crystal  space group  case  functional  result
GdRu2  P63/mmc  -  r2SCAN meta-GGA  shear modulus μ 27 GPa; Young's modulus E 77 GPa
Fr2CoO3  C2/m  -  r2SCAN+U  calculated electronic band gap 1.77 eV
K2AgCuF6  P4/mbm  -  HSE06 hybrid DFT  calculated electronic band gap 0.53 eV
Cd₂F  P3̄m1  -  HSE06 hybrid DFT  calculated electronic band gap 0.00 eV
LiBeN  F-43m  -  HSE06 hybrid DFT  calculated direct gap E_g^dir 6.62 eV
Cs₃AlO₃  P2₁/c  gap: G0W0, wavelength: 589, thickness: 500  G₀W₀@r2SCAN  one-shot GW gap E_g to which the spectrum is adjusted 4.89 eV
ZrNi₃Au₂  P6₃mc  spin polarization neglected  r2SCAN meta-GGA  bulk modulus 190 GPa
Na₂Cu₄S₃  C2/m  -  HSE06 hybrid DFT  formation energy -0.65 eV per atom
TaOs2  Fd-3m  -  DFT (PBE)  average volume per atom 16.1 Å3/atom
NaTlCl₂  R3̄m  -  r2SCAN meta-GGA  ε_∞ (r2SCAN) 3.35
W₂NiB₂  I4/mmm  -  r2SCAN meta-GGA  bulk modulus 254 GPa
K2CoTiO4  I-4  -  r2SCAN+U  crystallographic density D_x 3.26 g/cc; energy relative to competing phases 19 meV/atom
CuB2PS2  I-4m2  -  DFT (PBE)  formation energy -0.29 eV per atom
Th₂Fe₁₂Co₃Ga₂  R3̄m  -  r2SCAN meta-GGA  total magnetic moment per atom 1.81 μ_B/atom
Cs₂CuAuF₈  Immm  -  r2SCAN meta-GGA  crystallographic density D_x 5.24 g/cc; energy of cohesion 3.37 eV per atom
hexagonal CsNiF₃  -  -  r2SCAN meta-GGA  crystallographic density D_x 4.72 g/cc; energy relative to competing phases 5 meV/atom; energy of cohesion 4.18 eV per atom
Cs3ZnP2H  Cm  start: HSE06  derived from G₀W₀@HSE06  one-shot GW bandgap correction ΔE_g on top of HSE06 0.82 eV
ZrNiRu₂B₂  Cmmm  -  r2SCAN meta-GGA  average volume per atom 11.8 Å3/atom
Cs₂P₄S₁₁  C2  -  r2SCAN+rVV10  ν of the most intense IR absorption 693 cm^-1; maximum IR mode intensity 925 km/mol per formula unit; ΣI_IR/V (all modes) 11.65 km/mol per Å³; strongest IR peak intensity normalized to the sum of all IR intensities 18 %; maximum phonon frequency ω_max at the Gamma point (no NAC) 709 cm^-1
Ba₂NiIrO₆  Fm3̄m  -  r2SCAN+U  formation energy -2.00 eV per atom
Rh₂UO₆  P4₂/mnm  -  DFT (PBEsol)  average volume per atom 11.6 Å3/atom
SrCaPt  Pnma  -  r2SCAN meta-GGA  crystallographic density D_x 6.30 g/cc; energy relative to competing phases -9 meV/atom; energy of cohesion 3.96 eV per atom; density of states at the Fermi energy 0.29 per eV per atom
SrMgSn  Pnma  -  HSE06 hybrid DFT  calculated electronic band gap 0.00 eV
Mg₃Ti₄Nb₂N₉  I4₁/a  -  r2SCAN meta-GGA  calculated electronic band gap 0.00 eV
Li₃TaO₄  P6₃mc  -  r2SCAN meta-GGA  ε_∞ (r2SCAN) 2.93
Ta3Ge2  P4/mbm  -  r2SCAN meta-GGA  shear modulus μ 100 GPa; Young's modulus E 257 GPa
RbMnBr₃  Pm3̄m  -  r2SCAN meta-GGA  formation energy -1.55 eV per atom
H10BPO9  P1  -  r2SCAN+rVV10  average volume per atom 7.6 Å3/atom
CuFeSe₂  P4̄2m  -  r2SCAN linear response, Monte Carlo  Néel temperature from linear-response theory 796 K
CsRbZrF₆  F4̄3m  -  r2SCAN meta-GGA  crystallographic density D_x 3.79 g/cc; energy relative to competing phases 51 meV/atom; energy of cohesion 5.01 eV per atom
CaPdZn  Pnma  -  r2SCAN meta-GGA  formation energy -0.64 eV per atom
LiNi5O5F  P4/mmm  -  r2SCAN+U  ΔV/V_0 on Li insertion (V_0 = volume of the Li-free host) 2.3 %; average voltage for full Li extraction 4.66 V; average lithium binding energy E_b 4.66 eV per atom; ΔE vs. competing phases (all Li extracted) 86 meV/atom; E_hull after complete Li extraction 86 meV/atom